DFT results

Ta5Sb4 (space group I4/m) by HSE06 hybrid DFT (remark: doubtful: it includes the strain energy of another functional's geometry) → formation energy -0.28 eV per atom
PuOCl (space group P4/nmm, #129), (100) face, 5.9 Å thin film by HISS → magnetization M 1.67 μ_B/atom
rock-salt HfC (space group Fm-3m), Na substituting for Hf, 1 in 16 by r2SCAN meta-GGA → energy of substitution 7.24 eV
1T-VSe2 (space group P-3m1), Sn substituting for Se, 1 in 18 by BEEF-vdW → mean density of states in a window of roughly ±0.4 eV centred on E_F 0.678 states/eV per atom, spin polarisation near the Fermi level 8.74 %, total spin moment m_s of the cell 5.069 μ_B, highest spin magnetic moment among all atomic sites 1.275 μ_B